Computed values

According to r2SCAN+rVV10, a Mn dopant on an Ir site (4-fold site) in Cu1 Ir3 La2 P4 (space group C222) (1 out of 9) has an average DOS within approximately ±0.4 eV of the Fermi level of 0.342 states/eV per atom, a spin polarisation in the vicinity of the Fermi level of -2.29 %, a total spin magnetic moment of the cell of 4.153 Bohr magnetons and a maximum atom-resolved spin moment of 3.859 Bohr magnetons.
At the DFT-LDA level, the neutral N vacancy (next to 2 Hf and 4 Ti) in Hf3 N6 Ti2 Zr1 (space group P4/mmm) (supercell of 48 atoms) shows an average DOS within approximately ±0.4 eV of the Fermi level of 0.388 states/eV per atom.
According to HSE, a Co dopant on a Cu site (5-fold site) in Cu3 La2 Pd1 Zn4 (space group P-4m2) (1 out of 12) has an average DOS within approximately ±0.4 eV of the Fermi level of 0.563 states/eV per atom.
At the HSE06+D3(BJ) level, Te substituting for Se (site 1 of 3) in NbSn2S3Se3 (space group P3m1) (1 in 12) shows an average DOS within approximately ±0.4 eV of the Fermi level of 0.174 states/eV per atom.
According to r2SCAN+rVV10, a Sb dopant on a Sn site (6-fold site) in La1 Ru1 Sn3 (space group I4mm) (1 out of 15) has an average DOS within approximately ±0.4 eV of the Fermi level of 0.401 states/eV per atom.
According to PBEsol+SOC, Co3Pd2 (space group P63/mmc) has an average DOS within approximately ±0.4 eV of the Fermi level of 1.051 states/eV per atom, a maximum atom-resolved spin moment of 1.901 Bohr magnetons and a highest atom-resolved orbital moment mL in absolute value of 0.097 Bohr magnetons.
According to SG4, the neutral Zr vacancy (site 1 of 3) in C4 N1 Zr5 (space group C2/m) (supercell of 30 atoms) has an average DOS within approximately ±0.4 eV of the Fermi level of 0.334 states/eV per atom.
At the HSE level, Zr substituting for W in V6WGe (space group Pm-3) (1 in 4) shows an average DOS within approximately ±0.4 eV of the Fermi level of 0.580 states/eV per atom.
At the GGA-PBEsol level, a C dopant on a P site (6-fold site) in Co6 P4 Ti1 (space group P-6m2) (1 out of 12) shows an average DOS within approximately ±0.4 eV of the Fermi level of 0.765 states/eV per atom.
According to r2SCAN+D3(BJ)+SOC, a neutral H interstitial in NaCl-type CeO (supercell of 32 atoms) has an average DOS within approximately ±0.4 eV of the Fermi level of 1.927 states/eV per atom.
According to r²SCAN, TiCrCo2 (space group P4/mmm) (remark: doubtful) has an average DOS within approximately ±0.4 eV of the Fermi level of 0.419 states/eV per atom, a spin polarisation in the vicinity of the Fermi level of 64.81 % and a maximum atom-resolved spin moment of 2.454 Bohr magnetons.
At the GGA-PBEsol level, a Rh dopant on a Ti site in C54 TiSi2 (space group Fddd) (6.25% Rh doping) shows an average DOS within approximately ±0.4 eV of the Fermi level of 0.341 states/eV per atom.
At the r²SCAN level, Sb substituting for Cu in Pt2CuAl (space group P4/mmm) (1 in 8) shows an average DOS within approximately ±0.4 eV of the Fermi level of 0.266 states/eV per atom.
According to GGA-PBEsol, Ag8 Cu1 Sn2 (space group C2/m) has an average DOS within approximately ±0.4 eV of the Fermi level of 0.280 states/eV per atom.
At the HISS level, Ca5 Ga1 Ge2 (space group I4/mcm) (remark: doubtful: the average over energy may be far from the value at the Fermi level itself, and can even change the other way) shows an average DOS within approximately ±0.4 eV of the Fermi level of 0.471 states/eV per atom.
At the DFT-LDA level, CmSe2 (space group P4/nmm) shows an average DOS within approximately ±0.4 eV of the Fermi level of 0.275 states/eV per atom and a maximum atom-resolved spin moment of 6.621 Bohr magnetons.